First-principles data

Mo(110) slab with a p(2×1) array of O adatoms in threefold-coordinated hollows (½ monolayer), surface Mo atom (bonded to O and 10 Mo, and to S of the adsorbate; 1.1 Å below the adsorbate-free surface's top heavy atom) beside reacted MeSH (split into CH3S (on Mo) and H (on Mo)), θ = 0.89 nm⁻²
functional: PBEsol ΔSCF on r2SCAN+rVV10 geometries
remark: its lab check passed, but had no case like this; other products may be lower
EB(Mo 3d5/2) (EF = 0, calibrated to one experimental line): 228.05 eV
XPS chemical shift of Mo 3d5/2 from the substrate component: 0.16 eV